Computed values

HSE06 gives MnPd2Al4 (R-3m) (spins alternating (0001) planes) a net magnetization of 0.00 Bohr magnetons per atom.